Computed values

| formula | method | electric dipole moment [D] |
|---|---|---|
| gaseous MoO(HCOO)Cl3 | ωB97X-D3(BJ) | 1.17 |